DFT results

Calculations on the reaction Ir(MeCp)(cod)* → Ir(cyclo[CCH2CH2CHCHCH2CH2CH])(MeCp)* + H* on Ir(100) (cod: 1,5-cyclooctadiene) with r2SCAN+rVV10//rev-vdW-DF2 (remark: the same calculation in rev-vdW-DF2 missed its lab check) yield an Ea from the adsorbed reactant of 0.58 eV and a TS energy vs. gas-phase reactant of -1.52 eV.

Calculations on one N atom on suspended monolayer hexagonal BN with a single B vacancy, its 3 rim atoms substituted with O (at a site where it displaces an atom of the sheet) with r2SCAN+rVV10 (remark: bonds of the sheet break open) yield a guest–midplane distance of 0.38 Å, a distance to the defect center projected onto the sheet plane of 1.61 Å, a minimum interatomic distance d_min between guest nitrogen and the sheet's oxygen of 1.31 Å and a minimum interatomic distance d_min between guest nitrogen and the sheet's boron of 1.47 Å.